| Compound | Symmetry | System | Functional | Remark | Result |
|---|---|---|---|---|---|
| non-crystalline In–Ga–Zn oxide with [In]:[Ga]:[Zn] = 4:1:1 | - | Ga atom (bonded to 5 O; 3.99 Å from the defect) at an O vacancy holding one H (charge +1; as H on metal; the missing O was bonded to 3 In; nearest metals In at 2.1 Å, In at 2.2 Å, In at 2.9 Å, In at 3.7 Å and In at 3.7 Å) | LAK on r2SCAN geometries | such values missed their lab check; a learned potential made the glass | ⁷¹Ga quadrupole coupling C_Q (eQV_zz/h) 18.2 MHz |
| the gas-phase ligand exchange VOCl3 + Al(N(CH3)2)3 → VO(N(CH3)2)Cl2 + Al(N(CH3)2)2Cl | - | - | PBE0-D3(BJ)//ωB97X-D3(BJ) | not checked against measurements | ΔHr(T = 298 K) -103.2 kJ mol⁻¹ |
| free-standing (111) slab of monoclinic (P21/c) ZrO₂ with 6 cation layers | - | bare, doped with 2 N for O and 1 O vacancy per 49 Å² cell, dopants in the outermost cation layer | r2SCAN+rVV10 | not checked against measurements; the k-mesh can miss a band edge | ionization potential (IP) at the face nearest the dopants 6.05 eV; ionisation energy of the far face 6.73 eV; surface electron affinity on the side of the slab closer to the dopants 2.34 eV; electron affinity (E_vac − EC), far face 3.01 eV; calculated band gap Eg (counting any surface states) 3.72 eV |
| O-O-bond-conserving cleavage of the Si-N bond of Si(NHSiH₃)₂(NH₂)-NHSiH₃ by anionic HO₂⁻ in water (cluster model of silicon nitride) | - | 3 additional explicit H₂O, etchant at 1 mol L⁻¹, associative reaction path | ωB97M-V/SMD//B3LYP-D4 | this method missed its lab check | ΔG of the product complex vs. separated reactants (25 °C) -27.0 kJ mol⁻¹ |
| ZnO:Re (P63mc, [Re] = 1.2×10²¹ cm⁻³, 2.78% of Zn sites) | - | dopants neutral and periodically arranged, cell fixed at undoped r2SCAN, Wyckoff site symmetry 1, no SOC | HSE06 on r2SCAN geometries | not checked against measurements; another form is close in energy, and other methods may prefer it | folding-corrected conduction band slope dE/dk relative to the undoped band's, at the energy one electron per dopant would fill up to 0.85; unfolded conduction band (CB) weight at the Fermi level for an electron density equal to the dopant density 81 %; Re character of the conduction band at the Fermi level corresponding to one electron per dopant 9.4 %; host CB weight on the substitution site before doping (at EF for one electron per dopant) 1.3 % |
| amorphous In-Ga oxide (In:Ga = 1:5) | - | Ga atom (with a share of the trapped electrons; neighbours O at 1.91, 1.99 and 2.03 Å; H at 1.72 Å; nearest metal In at 2.75 Å; 1.72 Å from the defect) at an O vacancy holding one H (charge -1; as H on metal; the missing O was bonded to 1 In and 2 Ga; nearest metals In at 1.9 Å, Ga at 2.0 Å, Ga at 2.8 Å, Ga at 3.5 Å and Ga at 3.6 Å) | r2SCAN ΔSCF | not checked against measurements; a learned potential made the glass; it may ionize in a larger cell; metals trap two of the electrons, and in HSE06 such forms are almost never as stable as charge +1; without the cell's charged background, about 0.2 eV higher per unit of positive charge | core-electron binding energy shift ΔCEBE of Ga 2p from the Ga mean in the defect-free film -0.70 eV |
| W_Zn near the a-Al₂O₃/a-InGaZn₄O₇ interface | - | 0.0 Å into the a-Al₂O₃ from interface 1 | HSE | one site in one model; shallow levels aren't counted | stable charge state at the a-InGaZn₄O₇ VBM 4 e; defect charge state with the Fermi level at the conduction band edge of amorphous InGaZn₄O₇ 3 e |
| two MoSSe layers sliding from AbA BcB to AbA CaC stacking, the top one Se-Mo-S and the bottom one S-Mo-Se from below | - | anion sites in capitals, lowest plane first, at a biaxial strain of -4% | optB86b-vdW | not checked against measurements; sensitive to the choice of valence shells | shear domain-wall energy per unit length in the FK model 0.928 eV/nm; tensile domain-wall energy per unit length in the FK model 1.473 eV/nm; domain wall (DW) width (tensile type, Frenkel-Kontorova estimate) 7.76 nm |
| a shorted capacitor of polar (Pca21) Hf0.5Zr0.5O2 (001) between W(110) electrodes | - | 8 cation planes thick, ordered alloy, bcc W strained to fit the film, abrupt single-domain model, polarization counted from cubic fluorite, with Ti in place of all the outermost cations at its top interface | LDA on r2SCAN+rVV10 geometries | not checked against measurements; such voltages were far off in lab checks, mostly with the wrong sign | V_built-in (top-electrode minus bottom-electrode electron barrier, zero electric displacement) 0.16 V |
| wurtzite GaN | P63mc | Mg on Ga's site next to Mg on Ga's site, charge -1, spin 1/2, about Cs symmetry, nucleus: Mg with 4 N at 2.00 to 2.14 Å, part of the defect, 2.14 Å from the atom with the most spin | HSE | the isotropic part lacks core polarization | isotropic hyperfine constant a(²⁵Mg) 4.92 MHz; ²⁵Mg axial hyperfine parameter b (A∥ = a + 2b) -1.61 MHz |
| CoCl2(10-14) with one added CoCl2 unit | - | ligand transfer Cl* + Al(CH3)3 → CH3* + AlCl(CH3)2, which hands CH3 to the added Co atom (originally bonded to 4 Cl), 1.49 nm² cell | r2SCAN+rVV10 | not checked against measurements | E_ads before reaction (negative = bound) -1.53 eV; energy change of reaction, separated reactants to products after desorption -0.04 eV |
| α-Al₂O₃ | - | hafnium-hafnium pair (Hf_Al–Hf_Al), charge 0, spin 1, about Ci symmetry, nucleus: Hf with 6 O at 2.05 to 2.17 Å, part of the defect and with the most spin, mean of 2 alike | r2SCAN on HSE06 geometries | hardly checked against measurements for such a metal; the ground state is unsure; the orbital term is left out, and may be large; the isotropic part lacks core polarization | isotropic component of the ¹⁷⁷Hf hyperfine tensor 12.7 MHz; ¹⁷⁷Hf dipolar HFC A_dip (A∥ = A_iso + 2A_dip) 7.40 MHz |
| initially bare W(100), after adsorbing 30.0 F per nm² | - | 0.80 nm² cell | RPBE//r2SCAN+rVV10 | a rebuilt layer, which a real surface needn't reach; r2SCAN+rVV10 missed its lab check on level shifts; r2SCAN+rVV10's magnetism here may be an artefact | work function Φ 5.26 eV; work function shift with respect to the unmodified surface 1.09 eV |
| amorphous gallium zinc oxide with an atomic Ga:Zn ratio of 1:1 | - | O atom (bonded to 1 Ga and 2 Zn; 3.23 Å from the defect) at an O vacancy holding one H (charge +1; as H on metal; the missing O was bonded to 2 Ga and 1 Zn; nearest metals Ga at 1.8 Å, Ga at 2.7 Å, Zn at 3.0 Å, Zn at 3.5 Å and Ga at 3.6 Å) | r²SCAN | such values missed their lab check; a learned potential made the glass | oxygen-17 quadrupolar coupling C_Q 4.97 MHz; asymmetry parameter of the nuclear quadrupole interaction 0.62 |
| amorphous indium zinc oxide with an atomic In:Zn ratio of 2:1 | - | In atom (bonded to 6 O at 2.08 to 2.37 Å), quenched structure 7, no defects | r²SCAN | such values missed their lab check, which had only other elements; a learned potential made the glass | quadrupole coupling constant C_Q of ¹¹⁵In -258 MHz; asymmetry parameter of the nuclear quadrupole interaction 0.76 |
| w-AlN | - | silicon-lithium pair (Si_Al–Li_Al), charge 0, spin 1/2, about C1 symmetry, nucleus: N with 4 Al at 1.89 to 1.90 Å, 2.88 Å from the atom with the most spin | HSE | - | ¹⁴N A-tensor eigenvalue of smallest magnitude 1.23 MHz; ¹⁴N A-tensor eigenvalue of intermediate magnitude 1.27 MHz; largest-magnitude principal value of the ¹⁴N hyperfine tensor 8.65 MHz; core-polarization correction to the ¹⁴N Fermi-contact hyperfine coupling -2.29 MHz |
| initially bare 4H-SiC(11-20), after adsorbing 0.9 HF per nm² | - | 1.07 nm² cell | rev-vdW-DF2//r2SCAN+rVV10 | r2SCAN+rVV10 missed its lab check on level shifts | surface-modification-induced change in vacuum level relative to the electrostatic potential at the slab center 0.04 eV |
| a free-standing (101) film of 6 cation layers cut from anatase (I41/amd) TiO2 | - | 2×1 cell, bare, doped with 2 N for O and 1 O vacancy per 39 Å² cell, dopants in the outermost cation layer | r2SCAN+rVV10 | not checked against measurements | mean change on doping in the bond vectors of cation layer 1, counted from the face near the dopants 0.41 angstrom; mean change on doping in the bond vectors of cation layer 2, counted from the face near the dopants 0.13 angstrom; mean change on doping in the bond vectors of cation layer 3, counted from the face near the dopants 0.05 angstrom; mean change on doping in the bond vectors of cation layer 4, counted from the face near the dopants 0.02 angstrom; mean change on doping in the bond vectors of cation layer 5, counted from the face near the dopants 0.01 angstrom; mean change on doping in the bond vectors of cation layer 6, counted from the face near the dopants 0.01 angstrom |
| HfZrO4 | Pc | Ga on Hf's site next to a vacancy of O, polar orthorhombic phase, Hf and Zr in alternate (001) planes, charge 0, spin 1/2, on the O site with 2 Hf and 1 Zr at a mean 2.11 Å, about C1 symmetry, nucleus: O with 1 Hf at 2.03 Å and 2 Zr at 2.04 to 2.13 Å, 2.75 Å from the atom with the most spin | PBEsol on HSE06 geometries | this charge is never the stable one | ¹⁷O isotropic hyperfine coupling constant -20.0 MHz; anisotropic part b of the ¹⁷O hyperfine interaction (A∥ = a_iso + 2b) -3.17 MHz; ¹⁷O NQCC -1.13 MHz; local spin population from Voronoi analysis 0.041 electrons |
| breaking by HF₂⁻, in water, of the Ge-Ge bond of a corner GeH-Ge on a ten-atom germanium cage capped with H (a (111)-face cluster model of germanium) | - | 3 extra explicit H2O, [etchant] = 1 M, direct route, no adduct | r2SCAN-D4/SMD//B3LYP-D4 | this method missed its lab check; the change with temperature is unreliable; rough, as its top isn't a saddle; ωB97M-V's barriers for Ge and SiGe are far above those from measured etch rates | log10 of the Eyring rate constant per bond (s⁻¹) at 80 °C and 1 M etchant -10.8 |
| non-crystalline In–Ga–Zn oxide with [In]:[Ga]:[Zn] = 3:1:1 | - | nearest metal to an H on metal at an O vacancy holding two H (charge +2) | LAK on r2SCAN geometries | such values missed their lab check, which had only other elements; a learned potential made the glass | absolute value of C_Q(¹¹⁵In), averaged over 4 In-occupied sites 180 MHz; ¹¹⁵In nuclear quadrupole coupling constant C_Q (absolute value, minimum over 4 indium sites) 82 MHz; maximum magnitude of the ¹¹⁵In quadrupolar coupling constant C_Q over 4 In sites 315 MHz; 1σ spread in the magnitude of C_Q(¹¹⁵In) across 4 In sites 100 MHz |
| amorphous indium zinc oxide with an atomic In:Zn ratio of 1:1 | - | Zn atom (bonded to 5 O at 1.94 to 2.23 Å), quenched structure 6, no defects | HSE06 on r2SCAN geometries | such values missed their lab check; a learned potential made the glass | ⁶⁷Zn quadrupole coupling C_Q (eQV_zz/h) -18.2 MHz |
| AlF_ads on rhodium (100) | - | - | r2SCAN+rVV10//rev-vdW-DF2 | the same calculation in rev-vdW-DF2 missed its lab check on binding energies | harmonic Gibbs free energy of adsorption at 10 Pa and 200 °C -3.03 eV; harmonic Gibbs free energy of adsorption at 10 Pa and 300 °C -2.79 eV; harmonic Gibbs free energy of adsorption at 10 Pa and 400 °C -2.56 eV |
| TiC | Fm3̄m | Naᵢ diffusion | optB86b-vdW on r2SCAN geometries | not checked against measurements | activation energy for migration in three dimensions 3.14 eV; formation energy of the highest transition state for Na migration, referenced to bulk Na 10.42 eV; true interstitial energy above the ground-state configuration on a host lattice site 2.44 eV; activation energy for migration as a true interstitial, with no stop on a host atom's site 0.78 eV |
| wet-etch step in which H₃PO₄ in water breaks the Sc-O bond of the Sc₂O₃ cluster model ScCl₂(H₂O)-OSc(OH)₂(H₂O) | - | extra explicit waters: 3, etchant: 1 M, path: new group binds to the metal first | PBE0-D3(BJ)/SMD//B3LYP-D4 | this method missed its lab check; in ωB97M-V/SMD it lies below a neighboring minimum, so is no barrier from that side; includes the metal's uptake of water; the metal may hold too few waters; forms with a further bridge, which can be much lower, were left out | G(TS2) − G(separated reactants) for H transfer at 25 °C -114.9 kJ mol⁻¹ |
| hydroxylated rutile SnO2(110), with 4.7 terminal OH and 4.7 bridging OH per nm² | - | O atom (in C2H6GaO; bonded to H and Ga; accepting an H bond from O, donating an H bond to O) of the adsorbed product of the step O-GaEt2* + H2O → O-GaEt(OH)* + C2H6 (earlier: GaEt3 binds at O-H and loses Et as C2H6), coverage 0.78 per nm² | HSE06 ΔSCF on r2SCAN+rVV10 geometries | its lab check passed, but had no case like this; the product may have lower forms | O 1s binding energy (referenced to the vacuum level of the adsorbate-free surface, calibrated to one measured line) 536.49 eV; O 1s BE shift from the substrate signal 0.46 eV |
| TiN | Fm3̄m | vacancy-mediated iridium diffusion, N-site substitutional–vacancy pair, vacancy also on the N site | r²SCAN | - | Q_Bader(Ir), lowest-energy state -1.57 e; Ir magnetic moment in the lowest-energy configuration 0 Bohr magnetons; relaxation volume in the lowest-energy state 15.9 Å³; minimum Ir-Ti distance in the ground state 2.29 angstrom; minimum Ir-N distance in the ground state 2.96 angstrom |
| SiO2 on Si0.5Ge0.5(001) strained to Si | - | Ge atom (bonded to 2 Si at 2.41 to 2.58 Å and 2 Ge at 2.45 to 2.46 Å; 4.2 Å from the defect's centre; 7.7 Å into the Si0.5Ge0.5 from the other interface) at interstitial H (charge -1; 7.9 Å into the Si0.5Ge0.5 from the interface) in a stack | HSE06 ΔSCF | atoms' shifts narrowly missed their lab check; one small model of the interface; the alloy is an ordered stand-in | ΔEB(Ge 2p) with respect to the mean EB inside the Si₀.₅Ge₀.₅ without the defect -0.71 eV |
| HfO₂ | Pca2₁ | tungsten-on-hafnium substitution, charge -1, spin 3/2, about C1 symmetry, nucleus: Hf with 7 O at 2.04 to 2.23 Å, 3.41 Å from the atom with the most spin | DD-PBE0 on HSE06 geometries | the electron may be partly the host's own | local spin population from Voronoi analysis 0.007 electrons |
| dangling orbital on arsenic coordinated by two Ga and one Al in the vicinity of the interface that Al₂O₃ forms with the As-terminated (001) surface of GaAs | - | 1.0 Å into the GaAs from interface 2, the lower As-terminated (001) face of GaAs against Al2O3, total charge -1, reaction: As-H + H in a bond of the channel → bare As + H2 | HISS | one path at one site in one model; a route with other bond changes is lower; the bonds that change differ from those named; not checked against measurements | forward activation energy 1.26 eV; reverse barrier 1.27 eV |
| non-crystalline In–Ga–Zn oxide with [In]:[Ga]:[Zn] = 1:3:6 | - | Zn atom (neighbours O at 1.81, 1.89 and 2.01 Å; nearest metal Zn at 2.70 Å; 2.38 Å from the defect) at an O vacancy (charge +2; the missing O was bonded to 4 Zn; nearest metals Zn at 2.4 Å, Zn at 2.8 Å, Zn at 3.0 Å, Zn at 3.1 Å and Ga at 3.6 Å) | LAK on r2SCAN geometries | such values missed their lab check; a learned potential made the glass; includes a lasting rearrangement of the glass | ⁶⁷Zn quadrupole coupling C_Q (eQV_zz/h) 52.8 MHz; asymmetry parameter of the nuclear quadrupole interaction 0.69 |
| one additional Co atom in an sp²-bonded amorphous BN network | - | q = +2, average of the lowest-energy sites of the cells | r²SCAN | the glass is a bond-switching model | Bader effective charge of Co, positive for electron loss 1.14 e; net spin magnetization 3 Bohr magnetons |